Crystal & Symmetry & Method & Result \\
\hline
tetragonal BaGa4 & I4/mmm & DFT (r2SCAN) & mean on site force constant (Ba) 72 N/m; mean on site force constant (Ga) 77 N/m \\
quadruple perovskite CaCu3Mn4O12 & - & r2SCAN+U & mean phonon frequency 384 cm-1; Debye temperature of the mean phonon frequency 737 K; widest phonon gap 10 cm-1; zero point energy 71.4 meV/atom; isochoric specific heat at 298 K 0.577 J/(g K) \\